{"compound": "TaPd2Cu", "space_group": "P4/mmm", "system": "(110) surface, 6.0 Å film", "method": "rMS-RPBEl", "work function [eV]": 4.43}
{"compound": "Ta2MoGa", "space_group": "P4/mmm", "system": "(110) surface, 7.0 Å film", "method": "r2SCAN+SOC", "work function [eV]": 4.93}
{"compound": "Pd2Cu2Sn", "space_group": "C2/m", "system": "(001) surface, 13.6 Å film", "method": "optB88-vdW", "work function [eV]": 4.69}
{"compound": "intermetallic TiNb3Ga2(010) surface", "space_group": "Cmmm", "system": "t_film = 13.0 Å", "method": "DFT-HSE06", "work function [eV]": 4.34}
{"compound": "intermetallic Pd3In(311) surface", "space_group": "Pm-3m", "system": "t_film = 7.2 Å", "method": "r2SCAN+SOC", "work function [eV]": 4.54}
{"compound": "CaIr2B2", "space_group": "Fddd", "system": "(010) surface, 6.9 Å film", "method": "DFT-HSE06", "work function [eV]": 4.39}
{"compound": "Hf5MnRh4", "space_group": "P4/mmm", "system": "(110) surface, 9.0 Å film", "method": "r2SCAN+rVV10", "work function [eV]": 4.08}
{"compound": "Ba2NiO4 (barium nickel oxide)", "space_group": "I4/mmm", "system": "(001) surface plane, t_film = 12.9 Å", "method": "WC", "work function [eV]": 2.57}
{"compound": "HfTiSi (hafnium titanium silicide)", "space_group": "Pnma", "system": "(010) surface plane, t_film = 9.1 Å", "method": "DFT-HSE06", "work function [eV]": 3.72}
{"compound": "intermetallic CoPd(11-20) surface", "space_group": "P-6m2", "system": "t_film = 6.6 Å", "method": "DFT-r2SCAN", "work function [eV]": 4.45}
{"compound": "intermetallic Sr5AgZn4(101) surface", "space_group": "P4/mmm", "system": "t_film = 3.7 Å", "method": "DFT-r2SCAN", "work function [eV]": 2.95}
{"compound": "intermetallic Mg3Ga(111) surface", "space_group": "Pm-3m", "system": "t_film = 12.5 Å", "method": "DFT (LDA)", "work function [eV]": 3.94}